1. Ru3Pt (Imm2), on the lattice of Ru3Ni: HSE06 hybrid DFT calculated Eg 0.00 eV
2. Fe3Ni7 intermetallic (No. 12), +1.5% biaxial strain in the (001) plane: PBEsol+DMFT largest long-lived d-shell local moment in the paramagnetic state 2.575 μB, maximum equal-time d-shell moment 2.780 μB
3. In3Al2P2N2As (Pm), +2% uniaxial strain along [001]: r2SCAN meta-GGA strain energy 3.465 meV atom⁻¹, uniaxial tensile stress (negative in compression) 2.926 GPa
4. ordered Cs0.75Rb0.25SnBi (No. 8), -1.5% uniaxial strain along [001]: DFT (PBEsol) strain energy 0.761 meV atom⁻¹, uniaxial tensile stress (negative in compression) -0.387 GPa
5. PtAg3Cu4 intermetallic (No. 25), +1.5% biaxial strain in the (010) plane: DFT (PBEsol) average volume per atom 14.0 A^3/atom
6. MnAu3 (I4/mmm): MS-B86bl (remark: not the ground state) density of electronic states g(E) within roughly 0.2 eV on either side of the Fermi level 0.379 states/eV per atom, spin polarization near EF -18.23 %, highest spin moment of any atom 4.230 μB
7. Pt2Mo-type Ni2V (No. 71): SevenNet-l3i5 (machine-learned potential) E_form -0.26 eV atom⁻¹
8. YGa12 intermetallic (No. 225): DFT (PBEsol) bulk elastic modulus 55 GPa
9. In4N2PSb (No. 8): PET-OMat-S (machine-learned potential) (remark: doubtful: it includes the strain energy of another functional's geometry) E_form 0.30 eV atom⁻¹
10. Ta3Ti3WIr5 intermetallic (No. 35): HSE06 hybrid DFT calculated Eg 0.00 eV
11. TiPt2Al intermetallic (No. 123), on the lattice of TiCu2Al: HSE06 hybrid DFT (remark: doubtful: differences from other cells or methods may come from unequal k-meshes, smearings or other settings) C11 107.3 GPa, C12 398.3 GPa, C13 263.6 GPa, C33 394.9 GPa, C44 148.8 GPa
12. Tl2SbBi (P-4m2): PET-OMAD-S (machine-learned potential) E_form 0.21 eV atom⁻¹
13. SnPt4S10 (tin platinum sulfide) (No. 12), at 4.5 GPa: r2SCAN+D3(BJ) lattice parameter a 20.79 Å, unit cell dimension b 3.560 Å, unit cell dimension c 7.854 Å, crystal density 7.621 g cm⁻³, mean nearest-neighbour distance 2.386 Å, shortest S–neighbor distance in the first coordination shell 2.374 Å
14. LaCoPb intermetallic (No. 129): r2SCAN meta-GGA (remark: doubtful) C44 18.28 GPa, orbital magnetic moment of the most magnetic element 0.101 μB, Poisson's ratio νH in the Hill approximation 0.269
15. C5N4 (R3c), +4.5% shear strain between [1-100] and [11-20]: rev-vdW-DF2 (remark: doubtful) hole eff. mass (directional harmonic avg.) 2.852 m_0
16. C2N4O4Te3 (No. 15): mBEEF calculated Eg 0.85 eV